Simulation summary

Compound  System  Functional  Remark  Result
amorphous Al2O3 surface with an OH density of 7.2 nm⁻²  reaction O-[C3H9Si]* + HfCl4 → O-HfCl3* + [C3H9Si]Cl at a full inhibitor layer of (dimethylamino)trimethylsilane (bound by SiMe3(NMe2) + H* → SiC3H9* + C2H7N; 2.7 per nm²), 1.11 nm² cell, gas at 10 Pa  transition-state theory on rev-vdW-DF2//r²SCAN+rVV10  not checked against measurements; one patch of a glass that a learned potential made; the slab has a lower form; with estimated vibrations  lg(k/s⁻¹) for the reaction starting from the adsorbed state, 250 °C 2.0
amorphous SiO2 with 4.1 OH per nm²  reaction MoF6 → MoF5* + F* at a full inhibitor layer of bis(dimethylamino)dimethylsilane (bound by SiMe2(NMe2)2 + H* → SiC4H12N* + C2H7N; 2.1 per nm²), less one molecule per cell,, 1.45 nm² cell, gas at 10 Pa  transition-state theory on rev-vdW-DF2//r²SCAN+rVV10  not checked against measurements; its electronic state is in doubt; one patch of a glass that a learned potential made; the reference layer relaxed to a lower form; the slab has a lower form; with estimated vibrations  lg(k/s⁻¹) for the reaction starting from the adsorbed state, 400 °C -1.5
bare (111) face of copper  reaction Hf(NMe2)4 → C8H23HfN4* + H* (by C-H scission; Hf(NMe2)4 = tetrakis(dimethylamido)hafnium) at a full inhibitor layer of benzenethiol (bound by PhSH → C6H5S* + ½ H2; 5.4 per nm²), less one molecule per cell,, 1.48 nm² cell, gas at 10 Pa  transition-state theory on rev-vdW-DF2//r²SCAN+rVV10  not checked against measurements; a higher saddle may lie on the way; a surface atom is drawn up, over an unknown barrier; an unconfirmed saddle; the inhibitors move aside, over an unknown barrier; with estimated vibrations  lg(k/s⁻¹) for the reaction starting from the adsorbed state, 250 °C -18.2
bare Mo(110)  reaction TaCl5 → TaCl4* + Cl* at a full inhibitor layer of butanethiol (bound by BuSH → C4H9S* + ½ H2; 5.9 per nm²), less one molecule per cell,, 1.54 nm² cell, gas at 10 Pa  transition-state theory on rev-vdW-DF2//r²SCAN+rVV10  not checked against measurements; from a constrained structure, not a true saddle; its electronic state is in doubt; the adsorbed precursor is ionized, so this holds only at about one per cell; the top may be a constrained point on the way into the layer; with estimated vibrations  lg(k/s⁻¹) for the reaction starting from the adsorbed state, 400 °C 6.0
amorphous HfO2 with 6.7 OH per nm²  reaction [C11H19O2]* + HfCp(NMe2)3 → NMe2* + [C11H19O2]Hf(C5H5)(NMe2)2* (HfCp(NMe2)3 = (cyclopentadienyl)tris(dimethylamido)hafnium) at a full inhibitor layer of 2,2,6,6-tetramethyl-3,5-heptanedione (enol) (bound by Hthd + OH* → C11H19O2* + H2O; 1.7 per nm²), 1.19 nm² cell, gas at 10 Pa  transition-state theory on rev-vdW-DF2//r²SCAN+rVV10  not checked against measurements; from a constrained structure, not a true saddle; one patch of a glass that a learned potential made; with estimated vibrations  lg(k/s⁻¹) for the reaction starting from the adsorbed state, 250 °C -37.7
bare (0001) face of ruthenium  reaction [C5H6O2]H* + Ru(EtCp)2 → [C5H6O2]Ru(EtCp)* + EtCpH (Ru(EtCp)2 = bis(ethylcyclopentadienyl)ruthenium) at a full inhibitor layer of acetylacetone (enol) (bound by Hacac → C5H7O2* + ½ H2; 2.5 per nm²), 1.57 nm² cell, gas at 10 Pa  transition-state theory on rev-vdW-DF2//r²SCAN+rVV10  not checked against measurements; with estimated vibrations  lg(k/s⁻¹) for the reaction starting from the adsorbed state, 250 °C -10.7
AlN(0001), with NH2 on three in four of the top Al atoms and NH3 on the rest  reaction N-H* + HfCpCl3 → N-HfCl3* + CpH (HfCpCl3 = trichloro(cyclopentadienyl)hafnium), 1.00 nm² cell, gas at 10 Pa  transition-state theory on rev-vdW-DF2//r²SCAN+rVV10  this method missed its lab check on sticking probabilities; the polar slab has an unscreened field; the saddle may be that of another motion; with estimated vibrations  lg(k/s⁻¹) for the reaction starting from the adsorbed state, 250 °C -4.5
bare (110) face of tungsten  reaction HfCp(NMe2)3 → C11H22HfN3* + H* (by C-H scission; HfCp(NMe2)3 = (cyclopentadienyl)tris(dimethylamido)hafnium) at a full inhibitor layer of octylphosphonic acid (bound by OctPO3H2 → PC8H18O3* + ½ H2; 5.4 per nm²), less one molecule per cell,, 1.48 nm² cell, gas at 10 Pa  transition-state theory on rev-vdW-DF2//r²SCAN+rVV10  not checked against measurements; a surface atom is drawn up, over an unknown barrier; from a constrained structure, not a true saddle; the reference layer relaxed to a lower form; with estimated vibrations  lg(k/s⁻¹) for the reaction starting from the adsorbed state, 250 °C -74.7
amorphous TiO2 with 4.1 OH per nm²  reaction O-[C5H13O2Si]* + Hf(NMe2)4 → O-Hf(NMe2)3* + [C5H13O2Si]NMe2* (Hf(NMe2)4 = tetrakis(dimethylamido)hafnium) at a full inhibitor layer of trimethoxy(propyl)silane (bound by Si(nPr)(OMe)3 + H* → SiC5H13O2* + CH4O; 2.0 per nm²), less one molecule per cell,, 1.46 nm² cell, gas at 10 Pa  transition-state theory on rev-vdW-DF2//r²SCAN+rVV10  not checked against measurements; an unconfirmed saddle; one patch of a glass that a learned potential made; with estimated vibrations  lg(k/s⁻¹) for the reaction starting from the adsorbed state, 250 °C -5.2
amorphous Si3N4 with surface densities of 4.3 NH2 and 4.3 NH per nm²  reaction Mo(CO)6 → MoC6O6(NH2)* (in which the surface's Si-N bond parts, with what it took from the surface in brackets) at a full inhibitor layer of butanoic acid (bound by nPrCOOH + NH2* → C4H7O2* + NH3; 4.3 per nm²), less one molecule per cell,, 1.16 nm² cell, gas at 10 Pa  transition-state theory on rev-vdW-DF2//r²SCAN+rVV10  not checked against measurements; its edge-sharing tetrahedra may be unusually reactive; one patch of a glass that a learned potential made; the slab has a lower form; with estimated vibrations  lg(k/s⁻¹) for the reaction starting from the adsorbed state, 250 °C -5.4
bare (111) face of platinum  reaction Hf(NMe2)4 → Hf(NMe2)3* + NMe2* (Hf(NMe2)4 = tetrakis(dimethylamido)hafnium) at a full inhibitor layer of butanethiol (bound by BuSH → C4H9S* + ½ H2; 5.4 per nm²), less one molecule per cell,, 1.67 nm² cell, gas at 10 Pa  transition-state theory on rev-vdW-DF2//r²SCAN+rVV10  not checked against measurements; a surface atom is drawn up, over an unknown barrier; an unconfirmed saddle; the inhibitors move aside, over an unknown barrier; with estimated vibrations  lg(k/s⁻¹) for the reaction starting from the adsorbed state, 250 °C -20.1
amorphous Ta2O5 with 4.7 OH per nm²  reaction Hf(NMe2)4 → HfC8H24N4(H2)* (in which the surface's O-H bond parts, with what it took from the surface in brackets; Hf(NMe2)4 = tetrakis(dimethylamido)hafnium) at a full inhibitor layer of trimethoxy(propyl)silane (bound by Si(nPr)(OMe)3 + H* → SiC5H13O2* + CH4O; 1.6 per nm²), 1.27 nm² cell, gas at 10 Pa  transition-state theory on rev-vdW-DF2//r²SCAN+rVV10  not checked against measurements; from a constrained structure, not a true saddle; one patch of a glass that a learned potential made; the slab has a lower form; the top may be a constrained point on the way into the layer; with estimated vibrations  lg(k/s⁻¹) for the reaction starting from the adsorbed state, 250 °C -2.9
hydroxylated m-ZrO2(-111) with 4.5 bridging OH/nm²  reaction O-[C3H9Si]* + Ru(EtCp)2 → O-Ru(EtCp)* + [C3H9Si]EtCp (Ru(EtCp)2 = bis(ethylcyclopentadienyl)ruthenium) at a full inhibitor layer of (dimethylamino)trimethylsilane (bound by SiMe3(NMe2) + H* → SiC3H9* + C2H7N; 3.0 per nm²), less one molecule per cell,, 1.33 nm² cell, gas at 10 Pa  transition-state theory on ωB97M-V//r²SCAN+rVV10  not checked against measurements; from a constrained structure, not a true saddle; with estimated vibrations  lg(k/s⁻¹) for the reaction starting from the adsorbed state, 250 °C -43.8
clean (100)-oriented TiN surface  reaction Mo(cht)(CO)3 → C10H7MoO3* + H* (by C-H scission, with the H going to the surface's N; Mo(cht)(CO)3 = tricarbonyl(cycloheptatriene)molybdenum), 1.16 nm² cell, gas at 10 Pa  transition-state theory on optB88-vdW//r²SCAN+rVV10  r2SCAN+rVV10 missed its lab check on sticking probabilities; the adsorbed molecule has a nearly broken bond; with estimated vibrations  lg(k/s⁻¹) for the reaction starting from the adsorbed state, 250 °C -5.2